First-principles data

[HSE06 on r2SCAN geometries] indium gallium oxide (amorphous, 1 In per 2 Ga), O atom (bonded to 2 In and 2 Ga; 3.04 Å from the defect) at interstitial H (charge +1; as a hydroxyl; nearest metals Ga at 2.3 Å, In at 2.5 Å, Ga at 2.7 Å, Ga at 2.8 Å and In at 3.1 Å) (remark: such values missed their lab check; a learned potential made the glass; the sign means little, as η is near 1): C_Q(¹⁷O) = 1.36 MHz
[HSE06 ΔSCF on r2SCAN+rVV10 geometries] OH-terminated α-cristobalite SiO2(101) bearing 4.9 single Si–OH groups per square nanometer, Mo atom (in C8H18MoN2; bonded to 2 N, and to O of the surface) of the adsorbed product of the step O-Mo(NtBu)2(NMe2)* + H → O-Mo(NtBu)2* + HNMe2 (earlier: Mo(NtBu)2(NMe2)2 binds at O-H and loses NMe2 as HNMe2), coverage 0.61 per nm² (remark: its lab check passed, but had no case like this; its calibration, in a metal, may not carry over; the product may have lower forms; about the mean of a spin-split line; less sure for a transition metal in a compound): Mo 3d5/2 BE (vs. E_vac of the adsorbate-free surface, one-point calibration to experiment) = 236.18 eV
[HSE06 on r2SCAN geometries] underdense amorphous InGaZnO4 of density 5.24 g/cm³, O atom (bonded to 1 In, 1 Ga and 1 Zn; 3.60 Å from the defect) at interstitial H (charge +1; as a hydroxyl; nearest metals Zn at 2.4 Å, In at 2.6 Å, In at 2.9 Å, In at 3.1 Å and Ga at 3.2 Å) (remark: such values missed their lab check; a learned potential made the glass): C_Q(¹⁷O) = 5.15 MHz
[a mean-field microkinetic model on r2SCAN+rVV10//rev-vdW-DF2 (worse than guessing on published processes)] three-step thermal ALD of Ir on Ir(111) ([Ir(chd)(EtCp)] → NH3 → H2), doses: 10 Pa for 2 s then 100 Pa for 10 s then 100 Pa for 10 s, with 5 s purges, chd: 1,3-cyclohexadiene (remark: this model missed its lab check; the model has no sink for the precursor's carbon, so any that stays limits growth): lower limit of the ALD temperature window (scanned from 50 to 400 °C) = 325 °C